| formula | space group | case | functional | remark | result | expt. |
|---|---|---|---|---|---|---|
| Ba₂CuZn₇ | P4̄m2 | Ga incorporated on the Zn sublattice (site 2 of 5), 14.3% Ga doping | HSE06 hybrid DFT | - | near-Fermi-level density of states (DOS, window half-width ≈ 0.4 eV) 0.489 states/eV per atom | - |
| (100)-oriented HfPdGa₂ surface | Pnma | slab thickness = 13.0 Å | HSE06 hybrid DFT | doubtful: it includes the strain energy of another functional's geometry | γ_surf 1.88 J m-2 | - |
| TaB (tantalum monoboride) | Cmcm | Zr incorporated on the Ta sublattice, site fraction 1/14 | HSE06 hybrid DFT | - | substitution energy E_sub 0.28 eV | - |
| MoCuAl₂ | P4/mmm | neutral vacant Mo site, 32-atom supercell | AM05 | doubtful | net spin magnetisation per cell 1.563 Bohr magnetons | - |
| TiTaIr2 | P4/mmm | (110) surface, 6.1 Å film | r2SCAN meta-GGA | - | workfunction 4.55 eV | - |
| BaRhF₆ (barium hexafluororhodate(IV)) | R3̄m | - | DFT-LDA | - | near-Fermi-level density of states (DOS, window half-width ≈ 0.4 eV) 0.700 states/eV per atom | - |
| MgGe₂O₅ | C2/c | - | DFT (PBEsol) | - | average volume per atom 11.3 Å³/atom | - |
| Mg₆ZnIn₂ | P6̄2m | neutral vacant Mg site (12-fold site), pure-element reservoirs, 27-atom supercell | r2SCAN+D3(BJ) | - | E_form 1.03 eV | - |
| GaAl₅PAs₅ | Pmm2 | Sb incorporated on the P sublattice, site fraction 1/4 | HSE06 hybrid DFT | - | calculated widest DOS gap near the Fermi level EF 2.000 eV; calculated energy separation between the highest filled and lowest empty states 2.000 eV | - |
| (110)-oriented ordered AlP₀.₅As₀.₅ surface | I4̄2d | slab thickness = 5.9 Å | HSE06 hybrid DFT | - | calculated lowest direct bandgap 0.986 eV | - |
| A15 Nb3Sn | Pm-3n | Na substituting for Sn, 12.5% Na | DFT (PBEsol) | - | near-Fermi-level density of states (DOS, window half-width ≈ 0.4 eV) 1.179 states/eV per atom | - |
| Rh₂Cd₅ | Pbam | neutral vacant Rh site, 28-atom simulation cell, Rh-rich chemical potentials | HSE06 hybrid DFT | doubtful: it includes the strain energy of another functional's geometry | E_form 1.18 eV | - |
| CdHgS2 | I-42d | (110) surface, 8.3 Å film | HSE06 hybrid DFT | - | electron affinity 4.31 eV | - |
| Rb₂AuCl | R3̄m | S incorporated on the Cl sublattice, site fraction 1/7 | PET-OMat-S (machine-learned potential) | - | substitution energy E_sub 2.59 eV | - |
| Gd2AgZn | P4/mmm | (110) surface, 5.1 Å film | DFT (PBEsol) | - | net magnetic moment μ 3.68 Bohr magnetons per atom | - |
| (101̄0)-oriented Ag₃Sn surface | P6₃/mmc | slab thickness = 10.3 Å | WC | - | calculated bandgap energy 0.00 eV | bulk Ag3Sn (Pmmn): band gap 0 eV (a metal, no gap) |
| In₂Ga₂Al₃N₇ | Cm | neutral Al on the In site (site 1 of 2), pure-element reservoirs, 28-atom supercell | DFT (PBEsol) | doubtful: the cell isn't fully relaxed | E_form -3.02 eV | - |
| Sr2ScO3Cl | P4/nmm | (100) surface, 8.1 Å film | DFT (PBEsol) | - | E_vac − E_VBM 4.98 eV | - |
| Na₂SrSnI₆ | R3 | Cl incorporated on the I sublattice (site 1 of 2), site fraction 1/18 | DFT (PBEsol) | - | calculated widest DOS gap near the Fermi level EF 2.923 eV; calculated energy separation between the highest filled and lowest empty states 2.923 eV | - |
| (110)-oriented Cs₃H₂F surface | I4/mmm | slab thickness = 9.2 Å | HSE06 hybrid DFT | - | E_vac − E_VBM 3.66 eV | - |
| Mg₃Si₂ | P4/mbm | Ge incorporated on the Si sublattice, site fraction 1/16 | WC | doubtful: it includes the strain energy of another functional's geometry | substitution energy E_sub -0.22 eV | - |
| Mg7ZnO8 | P4/mmm | - | HSE03 | - | calculated widest DOS gap near the Fermi level EF 4.552 eV; calculated energy separation between the highest filled and lowest empty states 4.552 eV | - |
| VPd | P4/mmm | (110) surface, 7.5 Å film | DFT (PBEsol) | - | γ_surf 2.56 J m-2 | - |
| Ti3RhZn2 | P4mm | - | r2SCAN+D3(BJ) | - | formation energy from the elements -0.42 eV/atom | - |
| Pb4Cd3Te2SSe4 | Cm | - | SevenNet-l3i5 (machine-learned potential) | - | average volume per atom 29.1 Å³/atom | - |
| MgS₂O₇ (magnesium pyrosulfate) | P1̄ | Se incorporated on the S sublattice (4-fold site), site fraction 1/8 | evGW0@PBEsol | - | calculated widest DOS gap near the Fermi level EF 9.025 eV; calculated energy separation between the highest filled and lowest empty states 9.025 eV | - |
| Ta₄Pt₅Zn | P4/mmm | - | r2SCAN+SOC | doubtful: it includes the strain energy of another functional's geometry | formation energy from the elements -0.67 eV/atom | - |
| BaMg₂Ag₂Ga₂ | R3̄m | - | BLYP | - | near-Fermi-level density of states (DOS, window half-width ≈ 0.2 eV) 0.529 states/eV per atom | - |
| BaNi₂Sn₂O₇ | I4/mmm | neutral vacant O site (6-fold site), 24-atom supercell | HISS | not the ground state | net spin magnetisation per cell 8 Bohr magnetons; largest atomic spin magnetic moment 1.780 Bohr magnetons | - |
| AuSn3 | C2 | neutral Sn-on-Au antisite, 32-atom cell, Sn-rich | DFT (PBEsol) | - | E_form 0.24 eV | - |
| TaNb₁₁ | Immm | - | DFT (PBEsol) | - | average volume per atom 17.5 Å³/atom | - |
| (001)-oriented ordered PtGe₀.₅Sn₀.₅ surface | Pmmn | slab thickness = 13.7 Å | v2-sregTM | doubtful | workfunction 4.52 eV | - |